## CeZrNi4 in #216, +3% uniaxial deformation along [111], cell otherwise fixed
LAK results
DOS within ~0.2 eV of E_F: 1.333 states/eV per atom

## Pt2CoPdGe2Si2 in #6
DFT-PBE results
DOS within ~0.2 eV of E_F: 0.294 states/eV per atom

## KSnAs in #194, using the KZnAs cell parameters
revPBE results
remark: doubtful
DOS within ~0.2 eV of E_F: 0.546 states/eV per atom

## ZnSbBiSe in #129, at p = 3 GPa
optB88-vdW results
DOS within ~0.2 eV of E_F: 0.314 states/eV per atom